Crystal & Space group & Functional & Result \\
\hline
Ca6Se5S & C2/m & r²SCAN & r2SCAN band gap before spin-orbit correction 2.51 eV \\
LaRhCuAl5 & Imm2 & r²SCAN & mean atomic volume 17.9 Å^3/atom \\
Ca3La3Pd4 & Amm2 & r²SCAN & mean atomic volume 26.8 Å^3/atom \\
Pt2Cu & Cmcm & r²SCAN & calculated energy gap 0.00 eV \\
orthorhombic FeGaO3 & Pna21 & r2SCAN+U & mean atomic volume 10.5 Å^3/atom \\
LaAuZnIn & F-43m & r²SCAN & Im ε_inter at ħω = 3 eV 9.3; Im ε_inter at ħω = 5 eV 6.6 \\
Ti6VBi2 & P-62m & r²SCAN & titanium 3d density of states at the Fermi energy per eV per titanium atom 1.00; vanadium 3d density of states at the Fermi energy per eV per vanadium atom 0.66; bismuth 6s density of states at the Fermi energy per eV per bismuth atom 0.006; bismuth 6p density of states at the Fermi energy per eV per bismuth atom 0.12 \\
Cs2BaMnBr6 & Fm-3m & HSE06 & calculated energy gap 5.03 eV \\
Rb2PbCeS4 & P2/m & r2SCAN+rVV10 & energy above the hull (EAH) 1 meV per atom; energy of cohesion 4.22 eV/atom; volumetric mass density 4.62 g/cm³; formation energy per atom including spin-orbit coupling -1.513 eV/atom \\
CsLuHgTe3 & Cmcm & r2SCAN+rVV10 & average Bader volume per Cs atom 38.7 Å³; average Bader volume per Lu atom 16.1 Å³; average Bader volume per Hg atom 26.1 Å³; average Bader volume per Te atom 44.7 Å³ \\
K2NaIrO6 & Fm-3m & r2SCAN shifted to the HSE06 gap & long-wavelength index of refraction 2.68; optical permittivity ε_opt 7.19; refractive index at 589 nm 4.02; photon energy hν at the 1 per micron onset of direct absorption 1.57 eV; calculated absorption onset relative to the band gap 0.33 eV; photon energy hν at the 10 per micron onset of direct absorption 2.20 eV \\
BaCu2F8 & C2 & r²SCAN & stiffness coefficient c11 66.6 GPa; stiffness coefficient c12 15.1 GPa; stiffness coefficient c13 28.3 GPa; stiffness coefficient c22 42.3 GPa; stiffness coefficient c23 25.2 GPa; stiffness coefficient c33 48.2 GPa \\
AcNiOsO6 & P312 & HSE06 & highest Ni on-site moment magnitude within atom-centered spheres 1.69 Bohr magnetons; highest Os on-site moment magnitude within atom-centered spheres 0.46 Bohr magnetons \\
CuNpCl6 & C2/m & r2SCAN+U+rVV10 & energy above the hull (EAH) 33 meV per atom; volumetric mass density 4.15 g/cm³; formation energy per atom including spin-orbit coupling -1.557 eV/atom \\
WN2 & P6422 & r²SCAN & W 5d orbital occupancy per atom 3.4; band center ε_5d − E_VBM of occupied W states -3.97 eV; N 2p orbital occupancy per atom 4.0; band center ε_2p − E_VBM of occupied N states -2.77 eV \\
La5Sb4S & Immm & r2SCAN+rVV10 & plasma energy ħω_p 2.63 eV; square root of the mean-square Fermi velocity 5.56 ×10⁵ m/s; product of electrical resistivity ρ and carrier mean free path λ 41.3 ×10⁻¹⁶ Ω m²; lowest free-carrier plasma energy 2.33 eV; maximum plasma frequency 2.79 eV; resistivity × MFP along the best axis 37.2 ×10⁻¹⁶ Ω m² \\
Ba4SrTa3O12 & Im-3m & r²SCAN & average Bader volume per Ba atom 22.9 Å³; average Bader volume per Sr atom 13.8 Å³; average Bader volume per Ta atom 9.6 Å³; average Bader volume per O atom 13.7 Å³ \\
MgZrRuSn & F-43m & r²SCAN & energy above the hull (EAH) 111 meV per atom; energy of cohesion 4.65 eV/atom; volumetric mass density 7.82 g/cm³; formation energy per atom including spin-orbit coupling -0.409 eV/atom \\
CrPtZn2 & Fm-3m & r²SCAN & closest Cr–Zn contact distance 2.64 Å; closest Pt–Zn contact distance 2.64 Å \\
Y2Sc & C2/m & r²SCAN & DOS at the Fermi level 0.81 per eV per atom \\
C12H15N3O4 & P1 & r2SCAN+rVV10 shifted to the HSE06 gap & long-wavelength index of refraction 1.74; optical permittivity ε_opt 3.02; refractive index at 589 nm 1.79; optical birefringence (λ → ∞) 0.411; 589 nm birefringence 0.482; Abbe value 20 \\
C16H12F2N2O2 & P-1 & r2SCAN+rVV10 & C 2p orbital occupancy per atom 2.6; band center ε_2p − E_VBM of occupied C states -5.43 eV; H 1s orbital occupancy per atom 0.6; band center ε_1s − E_VBM of occupied H states -5.96 eV; O 2p orbital occupancy per atom 4.2; band center ε_2p − E_VBM of occupied O states -4.69 eV \\
LiCuInF6 & P42nm & r²SCAN & electron band mass 45.00 mₑ \\
Zr6BSb2 & P-62m & r²SCAN & G 75.8 GPa; Young's modulus (Y) 189 GPa; transverse contraction ratio 0.25; volumetric mass density 7.17 g/cm³; bulk modulus (K) 126 GPa; universal anisotropy 0.14 \\
Co2AuSn4 & R-3m & r²SCAN & mean atomic volume 19.3 Å^3/atom \\
Sc4TeS2 & Cmcm & r²SCAN & Sc 3d orbital occupancy per atom 2.1; Sc 3d-band center vs. E_F (occupied states) -2.48 eV; Te 5s orbital occupancy per atom 1.7; Te 5s-band center vs. E_F (occupied states) -13.01 eV; Te 5p orbital occupancy per atom 4.6; Te 5p-band center vs. E_F (occupied states) -4.71 eV \\
Eu(NO3)3 & P21/c & r2SCAN+rVV10 & bulk-to-shear modulus ratio 1.97; longitudinal sound velocity 3.43 km/s; v_t 1.89 km/s; average speed of sound 2.10 km/s; Θ_D 268 K; minimum lattice thermal conductivity 0.73 W m⁻¹ K⁻¹ \\
Tb4Fe3B6 & C2/m & r²SCAN & formation enthalpy -0.39 eV/atom \\
ScHf2Zn & I4/mmm & r²SCAN & ε_1 at 633 nm 0.12; ε″(633 nm) 17 \\
Rb2PbCoF6 & C2/m & r2SCAN+U & energy above the hull (EAH) 25 meV per atom; volumetric mass density 5.26 g/cm³; formation energy per atom including spin-orbit coupling -2.640 eV/atom \\
CdI2-type NiO2 & - & GW (G0W0 from r2SCAN) & calculated smallest direct band-gap energy E_g,dir 2.10 eV; renormalisation factor Z at the valence-band maximum 0.66; Z_CBM 0.67 \\
UNH & R-3m & r²SCAN & plasma energy ħω_p 1.25 eV; square root of the mean-square Fermi velocity 1.38 ×10⁵ m/s; product of electrical resistivity ρ and carrier mean free path λ 44.9 ×10⁻¹⁶ Ω m²; lowest free-carrier plasma energy 1.17 eV; maximum plasma frequency 1.41 eV; resistivity × MFP along the best axis 35.0 ×10⁻¹⁶ Ω m² \\